At the transition-state theory on rev-vdW-DF2 on r²SCAN+rVV10 geometries level, one HF molecule in amorphous SiO2 (remark: not checked against measurements; a learned potential made the glass; may hold only below about 10^4 Pa; uncertain by an order of magnitude or more; a real film may be far more permeable; in some cells a lower path may be missing, or one of the path's saddles is unconfirmed, so the barrier may be too low) shows a dilute-gas permeability at 25 °C (log10 of the value in mol/(m s Pa), median of 5 cells) of -17.8.